First-principles data

PBEsol predicts that YFeIrSi2 (I-4m2) (+1% biaxial strain in the (001) plane) has an electronic density of states near the Fermi level (within about 0.2 eV) of 0.436 states/eV per atom, an energy difference ΔE with respect to the unstrained lattice of 3.087 meV/atom and an average in-plane normal stress (+ tensile, − compressive) of 3.256 GPa.